## PtNiCu2Al6 (P3m1)
GAM results
near-Fermi-level density of states (DOS, window half-width ≈ 0.2 eV): 0.219 states/eV per atom

## RhCu7 (Fm-3m), +1% biaxial strain in the (001) plane
r²SCAN results
near-Fermi-level density of states (DOS, window half-width ≈ 0.2 eV): 0.431 states/eV per atom
E(ε) − E(0): 0.911 meV atom⁻¹
mean in-plane stress (negative in compression): 1.222 GPa

## AlB2-type niobium diboride (P6/mmm), +4.5% shear strain between [11-20] and [0001]
optPBE-vdW results
near-Fermi-level density of states (DOS, window half-width ≈ 0.2 eV): 0.366 states/eV per atom
average Fermi velocity: 7.696 10⁵ m/s
E(ε) − E(0): 12.57 meV atom⁻¹
shear stress σs: 9.353 GPa

## TiTaW4 (F-43m)
LAK results
near-Fermi-level density of states (DOS, window half-width ≈ 0.2 eV): 0.442 states/eV per atom

## WIr5 (Amm2), +2.4% biaxial strain in the (100) plane
LDA results
near-Fermi-level density of states (DOS, window half-width ≈ 0.2 eV): 0.820 states/eV per atom

## RuNi3Cu4 (Cmm2), +3.38% shear strain between [010] and [100]
vdW-DF-C09 results
near-Fermi-level density of states (DOS, window half-width ≈ 0.2 eV): 1.226 states/eV per atom
spin polarization near the Fermi level: -28.80 %
largest single-site spin moment (m_max): 0.326 Bohr magnetons

## BaAs3 (C2/m), -2% uniaxial strain along [001]
r²SCAN results
near-Fermi-level density of states (DOS, window half-width ≈ 0.2 eV): 0.050 states/eV per atom
E(ε) − E(0): 1.883 meV atom⁻¹
uniaxial normal stress (compression negative): -1.055 GPa

## BaMgCu (P4/nmm)
PBEsol results
near-Fermi-level density of states (DOS, window half-width ≈ 0.2 eV): 0.755 states/eV per atom

## Cr3Co4 (I4/mmm)
optPBE-vdW results
near-Fermi-level density of states (DOS, window half-width ≈ 0.2 eV): 1.514 states/eV per atom
spin polarization near the Fermi level: -29.93 %
largest single-site spin moment (m_max): 1.364 Bohr magnetons

## TaTi2Se6 (C2/m), on the lattice of TaSn2Se6
PBEsol results
near-Fermi-level density of states (DOS, window half-width ≈ 0.2 eV): 0.687 states/eV per atom
spin polarization near the Fermi level: 43.40 %
largest single-site spin moment (m_max): 0.337 Bohr magnetons

## YTi2B2 (I4/mmm), on the lattice of LaTi2B2
revTPSS results
near-Fermi-level density of states (DOS, window half-width ≈ 0.2 eV): 0.874 states/eV per atom

## Co3Pt2PdNi2 (Pmmm)
MS-B86bl results
near-Fermi-level density of states (DOS, window half-width ≈ 0.2 eV): 0.833 states/eV per atom
spin polarization near the Fermi level: -57.00 %
largest single-site spin moment (m_max): 2.084 Bohr magnetons

## Ti2MnRh2CuGa2 (P-4m2)
r²SCAN results
near-Fermi-level density of states (DOS, window half-width ≈ 0.2 eV): 0.315 states/eV per atom
Hill shear modulus: 88.71 GPa
polycrystalline Young's modulus (Hill): 231.3 GPa
single-crystal elastic constant C11: 326.6 GPa
single-crystal elastic constant C12: 109.7 GPa
single-crystal elastic constant C13: 156.1 GPa

## Hf3Pd2Al3 (P-62m), -2% uniaxial strain along [1-100]
HSE06 results
near-Fermi-level density of states (DOS, window half-width ≈ 0.2 eV): 0.425 states/eV per atom
E(ε) − E(0): 2.586 meV atom⁻¹
uniaxial normal stress (compression negative): -2.251 GPa

## Ti4CoAl3 (Cm), -0.5% biaxial strain in the (001) plane
HSE06 results
near-Fermi-level density of states (DOS, window half-width ≈ 0.2 eV): 0.516 states/eV per atom
E(ε) − E(0): 0.409 meV atom⁻¹
mean in-plane stress (negative in compression): -0.870 GPa

## Mo2Cr2C3 (C2/m)
rSCAN results
near-Fermi-level density of states (DOS, window half-width ≈ 0.2 eV): 0.656 states/eV per atom